Calculated properties

Within rev-vdW-DF2, the next CO adsorbed on the (111) face of iridium with an existing adlayer of 3.9 CO/nm² (in-plane cell area 1.03 nm²) (remark: this method missed its lab check on clean surfaces) is found to have an adsorption energy (negative if bound) of -1.93 eV and a change in adsorption energy from the clean surface (positive if weaker) of 0.25 eV.
Within optB86b-vdW on r2SCAN geometries, the Ru_{i} defect in Zr (#194) (remark: not checked against measurements) is found to have a solution energy (against bulk Ru) of 0.82 eV.
Within HSE06 on r2SCAN geometries, an O atom (bonded to 1 In, 1 Ga and 2 Zn; 3.44 Å from the defect) at an O vacancy (charge 0; the missing O was bonded to 3 In; nearest metals In at 1.7 Å, In at 1.8 Å, In at 2.1 Å, Zn at 3.1 Å and In at 3.2 Å) in amorphous InGaZnO4 (remark: such values missed their lab check; a learned potential made the glass) is found to have a quadrupole coupling C_Q of ¹⁷O of 2.86 MHz.
The reaction PH3(g) → PH2* + H* (dissociative adsorption) at two neighbouring rebonded atoms at a step's foot (bare Si and bare Si) on clean vicinal Si(001)-2×1 with rebonded SB steps (A = 4.73 nm² per surface cell) was studied in RPBE//r2SCAN+rVV10 (remark: r2SCAN+rVV10 missed its lab check on barriers; other bonds change too; the steps were kept buckled, though a level form with spins is lower in some methods), where its activation barrier (from the adsorbed state) equals 0.23 eV and its transition-state energy (relative to the separated reactants) equals -0.56 eV.
Within r2SCAN on r2SCAN+rVV10 geometries, one HCl molecule in hydrogenated amorphous SiC with 42 atomic percent hydrogen (simulated as Si40C44H60) (at the bottleneck of one simulation cell, centered 1.55 Å from the nearest atom of the unperturbed glass, shortest guest–host contact H···H 1.39 Å) (remark: not checked against measurements; the glass is a bond-switching model; for the intact gas, which may also react with the glass) is found to have a barrier to permeation (highest point of the easiest path through the glass, relative to the free gas) of 1.66 eV and a barrier to diffusion (highest point of the easiest path through the glass, relative to the lowest site) of 1.50 eV.
SiH2N(C(CH3)(NCH3))(CH3) adsorbed on Ni/Si-terminated NiSi(111) was studied in rev-vdW-DF2, where its shortest bond from adsorbate N to surface Si equals 1.77 Å, its shortest bond from adsorbate C to surface Si equals 2.02 Å, its shortest bond from adsorbate Si to surface Ni equals 2.25 Å, its shortest bond from adsorbate Si to surface Si equals 2.70 Å, its longest C-N bond length within the adsorbate equals 1.58 Å and its C-C bond length within the adsorbate equals 1.52 Å.
An O atom (in C5H13O2Si; bonded to C and Si; accepting an H bond from O; one of 2 alike) of the adsorbed product of the step O-H* + Si(nPr)(OMe)3 → O-Si(nPr)(OMe)2* + MeOH on am-SiO2 with a surface OH concentration of 4.1 per nm² (coverage 0.69 × 10¹⁴ cm⁻²) was studied in PBEsol ΔSCF on r2SCAN+rVV10 geometries (remark: not checked against measurements; one small patch, and a learned potential made the glass; the surface is metastable, as it has a lower form; the product may have lower forms), where its core-level O 1s binding-energy shift (relative to O bonded to C and Si in gaseous Si(nPr)(OMe)3) equals 0.70 eV.
An O atom (bonded to 2 Ga and 2 Zn; 2.98 Å from the defect) at an O vacancy holding one H (charge -1; as H on metal; the missing O was bonded to 3 In and 1 Ga; nearest metals Ga at 1.6 Å, In at 2.2 Å, In at 2.4 Å, In at 2.5 Å and Ga at 3.4 Å) in amorphous 2:1:2 indium-gallium-zinc oxide was studied in DFT (r2SCAN) (remark: such values missed their lab check; a learned potential made the glass; the structure isn't a minimum in HSE06; it may ionize in a larger cell; metals trap two of the electrons, and in HSE06 such forms are almost never as stable as charge +1), where its quadrupole coupling C_Q of ¹⁷O equals 2.43 MHz and its field-gradient asymmetry η equals 0.22.
Within rev-vdW-DF2, the reaction Al(CH3CH(CH3)O)(CH3)2* → Al(CH3CH(CH3)O)(CH3)* + CH3* on Al-terminated Al3Ti(110) (remark: this method missed its lab check; no saddle, as the path falls straight to the products; a reactant or product has no intact minimum) is found to have an energy of the proposed path's top relative to the gas-phase reactant of -1.86 eV.
Within CCSD(T)//PBE0-D3(BJ), the gas-phase reaction GaF3 + H2O → GaF2(OH) + HF (remark: not checked against measurements; the saddle lies below the separated products; the reactants first form a complex; the barrier from the reactants' complex may be much higher) is found to have an activation enthalpy at 298 K (one step, from separated reactants) of -33.4 kJ/mol.
Within LAK on r2SCAN geometries, an In atom (neighbours O at 2.12, 2.13, 2.22, 2.27 and 2.44 Å; H at 1.88 Å; nearest metal In at 3.14 Å; 1.88 Å from the defect) at an O vacancy holding one H (charge +1; as H on metal; the missing O was bonded to 4 In; nearest metals In at 2.0 Å, In at 2.4 Å, In at 2.5 Å, In at 2.6 Å and In at 3.2 Å) in amorphous InGaO_x (In/Ga = 3/1) (remark: such values missed their lab check, which had only other elements; a learned potential made the glass) is found to have a quadrupole coupling C_Q of ¹¹⁵In of -249 MHz and a field-gradient asymmetry η of 0.11.
the exchange reaction GaF3(g) + AlH3(g) → GaHF2(g) + AlH2F(g) was studied in transition-state theory with Eckart tunneling on CCSD(T)//ωB97X-D3(BJ) (remark: not checked against measurements; in ωB97M-V at 300 °C it's limited by collisions, so only an upper bound; overstated, as the saddle lies below the reactants; the pair may be trapped as a complex; its basis overbinds saddles with such heavy atoms, so the barrier is probably too low), where its log10 of the rate constant in cm³ molecule⁻¹ s⁻¹ (100 °C, high-pressure limit) equals -9.3, its log10 of the rate constant in cm³ molecule⁻¹ s⁻¹ (200 °C, high-pressure limit) equals -9.3, its log10 of the rate constant in cm³ molecule⁻¹ s⁻¹ (300 °C, high-pressure limit) equals -9.3 and its log10 of the rate constant in cm³ molecule⁻¹ s⁻¹ (400 °C, high-pressure limit) equals -9.2.